First-principles data

ZrTi2Ni in Cmcm, (010) surface, no spin
functional: r²SCAN
WF: 3.6 eV

Ti3CuGa2 in Cmmm, (100) surface
functional: r²SCAN
WF: 4.0 eV

CeCr2Si2C in #123, (001) surface
functional: r²SCAN
WF: 2.4 eV

Th2TiAl3 in #166, (01-15) surface
functional: r²SCAN
WF: 3.7 eV

Co2Ge in Pnma, (013) surface
functional: r²SCAN
WF: 4.7 eV

Sc3IrC4 in #12, (111) surface
functional: r²SCAN
WF: 2.9 eV

TaRhGe in Pnma, (210) surface
functional: r²SCAN
WF: 4.6 eV

TaNiPt2 in #139, (111) surface, spin polarization neglected
functional: r²SCAN
WF: 4.7 eV

L12 Ni3Pt in Pm-3m, (221) surface
functional: r²SCAN
WF: 4.7 eV

Hf2CoIn in #12, (100) surface, spin polarization neglected
functional: r²SCAN
WF: 3.0 eV

Fe2CoAl in #216, (110) surface
functional: r²SCAN
WF: 4.7 eV

Hf3Nb2Ga3 in #193, (10-12) surface
functional: r²SCAN
WF: 4.2 eV

MnCo in #221, (210) surface
functional: r²SCAN
WF: 4.0 eV

NdTh5 in #123, (110) surface
functional: r²SCAN
WF: 3.3 eV

Li2PtIn8 in P4/mmm, (001) surface
functional: r²SCAN
WF: 4.1 eV

ZrNb2C2 in #15, (11-1) surface
functional: r²SCAN
WF: 3.2 eV

Pm4Si3 in #220, (100) surface
functional: r²SCAN
WF: 2.2 eV

cubic perovskite SrCoO3 in Pm-3m, (110) surface
functional: r²SCAN
WF: 5.8 eV

V7W2Mo2 in #12, (001) surface
functional: r²SCAN
WF: 4.1 eV

WCoB in Pnma, (001) surface, no spin
functional: r²SCAN
WF: 4.7 eV

HfCo2B2 in #139, (105) surface, spin polarization neglected
functional: r²SCAN
WF: 4.3 eV

Cs3Te22 in #87, (001) surface
functional: r²SCAN
WF: 4.6 eV

Cu4ZrSe4 in #10, (100) surface
functional: r²SCAN
WF: 5.0 eV

In2BiSe in #164, (11-21) surface
functional: r2SCAN+rVV10
WF: 4.4 eV

Mn2Co3Si in #194, (10-11) surface
functional: r²SCAN
WF: 4.0 eV

Heusler Co2NbAl in Fm-3m, (211) surface
functional: r2SCAN+rVV10
WF: 4.0 eV

CaZnSn in P63/mmc, (0001) surface
functional: r²SCAN
WF: 2.0 eV

GdZnGe in #194, (11-28) surface
functional: r²SCAN
WF: 3.8 eV

D03 Fe3Ga in #225, (211) surface
functional: r²SCAN
WF: 4.2 eV

La5Ge6 in #65, (111) surface
functional: r²SCAN
WF: 3.2 eV

Mg2Ni7 in #12, (40-1) surface
functional: r²SCAN
WF: 4.1 eV

CaIrSn2 in #63, (041) surface
functional: r²SCAN
WF: 3.7 eV